Ba2Cu2In (Immm) by PET-OMat-S (machine-learned potential) (remark: doubtful: it relaxed to a cell whose proportions differ from the given one's by over 8%) → lowest ω_opt(Γ) (< 0 if imaginary) 26.33 cm⁻¹
Ag4O3 (#141), on the lattice of Cu4O3 by PBEsol → lowest ω_opt(Γ) (< 0 if imaginary) -172.1 cm⁻¹
Zr2GaSb3 (#115) by HSE06 → lowest ω_opt(Γ) (< 0 if imaginary) 86.85 cm⁻¹
Cd3Zn3S2Te4 (#8), +1.5% biaxial strain in the (001) plane, other dimensions held by Stillinger-Weber (force field) → lowest ω_opt(Γ) (< 0 if imaginary) 51.65 cm⁻¹
K4TeSe (#123), on the lattice of Rb4TeSe by r2SCAN → lowest ω_opt(Γ) (< 0 if imaginary) 52.12 cm⁻¹
In2AlSb3 (#44) by PBEsol → lowest ω_opt(Γ) (< 0 if imaginary) 40.37 cm⁻¹, κl,avg (300 K) 10.82 W m-1 K-1, Tr(κL)/3 at 300 K with zero isotopic mass variance 10.88 W m-1 K-1
WAg2Cu (#123) by SG4 → lowest ω_opt(Γ) (< 0 if imaginary) 94.34 cm⁻¹
Si3Ge7 (R3m), -2% biaxial strain in the (0001) plane by Tersoff (force field) → lowest ω_opt(Γ) (< 0 if imaginary) 66.75 cm⁻¹
MgTiCuZn (#216) by PET-OMat-S (machine-learned potential) → lowest ω_opt(Γ) (< 0 if imaginary) 122.4 cm⁻¹
Nb3Pd2 (I4/mmm), +3% biaxial strain in the (001) plane, other dimensions held by r2SCAN → lowest ω_opt(Γ) (< 0 if imaginary) 69.47 cm⁻¹
Ba2ZnGe (#38) by MACE-MPA-0 (machine-learned potential) → lowest ω_opt(Γ) (< 0 if imaginary) 53.98 cm⁻¹
1T-NbTe2, at 2 GPa by HSE06+D3(BJ) → lowest ω_opt(Γ) (< 0 if imaginary) 126.1 cm⁻¹
In3AlAs3Sb (R3m) by PET-MAD-S 1.6 (machine-learned potential) → lowest ω_opt(Γ) (< 0 if imaginary) 32.84 cm⁻¹, κl,avg (300 K) 11.03 W m-1 K-1, lattice thermal conductivity perpendicular to the c axis at 300 K 12.71 W m-1 K-1, lattice thermal conductivity parallel to c (300 K) 7.678 W m-1 K-1, Tr(κL)/3 at 300 K with zero isotopic mass variance 11.05 W m-1 K-1
Zr3Sc3Ru2Pt4 (#139) by r2SCAN → lowest ω_opt(Γ) (< 0 if imaginary) -29.17 cm⁻¹
Mo2PtCu (#25) by EAM (force field) → lowest ω_opt(Γ) (< 0 if imaginary) 55.14 cm⁻¹
BaRh3B2 (P6/mmm), +2% biaxial strain in the (0001) plane by r2SCAN → lowest ω_opt(Γ) (< 0 if imaginary) 78.45 cm⁻¹
MgWRu2 (P4/mmm) by PBEsol → lowest ω_opt(Γ) (< 0 if imaginary) 108.3 cm⁻¹, 300 K lattice-scattering resistivity in the basal plane 11.09 micro-ohm cm, phonon-limited resistivity along the c axis at 300 K 34.99 micro-ohm cm, electron-phonon coupling strength λ 0.376, conduction-electron mean free path at 300 K 18.88 nm
CsAcSe2 (#194), +0.8% biaxial strain in the (11-20) plane by PBEsol → lowest ω_opt(Γ) (< 0 if imaginary) 24.84 cm⁻¹, average high-frequency dielectric constant 5.083, long-wavelength index of refraction (isotropic average) 2.255
Ag3SO4F (#215), -1% uniaxial strain along [110] by HSE06 → lowest ω_opt(Γ) (< 0 if imaginary) 41.66 cm⁻¹
SnGeSi2O8 (#12) by r2SCAN → lowest ω_opt(Γ) (< 0 if imaginary) 157.3 cm⁻¹, κl,avg (300 K) 24.33 W m-1 K-1, Tr(κL)/3 at 300 K with zero isotopic mass variance 25.21 W m-1 K-1
Ti2HfZn3 (#123) by PBEsol → lowest ω_opt(Γ) (< 0 if imaginary) 100.1 cm⁻¹
Hf2GaN (#194), +1.5% uniaxial strain along [1-100], other dimensions held by r2SCAN → lowest ω_opt(Γ) (< 0 if imaginary) 57.34 cm⁻¹
Sc2Zn4AlGa3 (#21) by PBEsol → lowest ω_opt(Γ) (< 0 if imaginary) 14.04 cm⁻¹
TaIr (#141) by PET-OMAD-S (machine-learned potential) → lowest ω_opt(Γ) (< 0 if imaginary) 101.5 cm⁻¹
MgOBr (#12) by r2SCAN+D3(BJ) → lowest ω_opt(Γ) (< 0 if imaginary) -175.9 cm⁻¹
HgZn3SeTe3 (#25), +2.25% shear strain between [100] and [010] by Stillinger-Weber (force field) → lowest ω_opt(Γ) (< 0 if imaginary) 46.81 cm⁻¹
CdB2GeO6 (R-3) by r2SCAN → lowest ω_opt(Γ) (< 0 if imaginary) 142.1 cm⁻¹, average high-frequency dielectric constant 3.410, long-wavelength index of refraction (isotropic average) 1.847, double refraction (ne − no) -0.113
Sc4PdNi2Cu (#166) by r2SCAN → lowest ω_opt(Γ) (< 0 if imaginary) 74.40 cm⁻¹
MnSn4 (#229) by r2SCAN → lowest ω_opt(Γ) (< 0 if imaginary) 15.91 cm⁻¹
CTi2 (#164) by PBEsol → lowest ω_opt(Γ) (< 0 if imaginary) 257.7 cm⁻¹
CsCaSbCl6 (#149) by PET-OMat-S (machine-learned potential) → lowest ω_opt(Γ) (< 0 if imaginary) 31.06 cm⁻¹
HfRhAu2 (#123) by PET-OMat-S (machine-learned potential) → lowest ω_opt(Γ) (< 0 if imaginary) 67.17 cm⁻¹